Calculated properties

## bare W(110), surface W atom (bonded to 10 W, and to 2 C of the adsorbate; 0.2 Å above the adsorbate-free surface's top heavy atom; one of 2 alike) beside intact adsorbed tricarbonyl(2,3-dimethylbutadiene)ruthenium, coverage 0.88 per nm²
r2SCAN+rVV10 results
remark: at best metastable, as a reacted form is lower
length of the shortest tungsten–tungsten bond: 2.73 angstrom
longest W-W bond distance: 3.26 angstrom
shortest W(surface)–C(adsorbate) bond length: 2.21 angstrom
largest W(surface)–C(adsorbate) bond distance: 2.30 angstrom